DFT results

formula  symmetry  functional  result
lanthanum copper iron oxide La2CuFeO5  P-6m2  r2SCAN+U  volume 16.0 Å³/atom
Fe-Co-Pd-Pt compound FeCoPd2Pt2  Amm2  r2SCAN meta-GGA  bulk modulus 207 GPa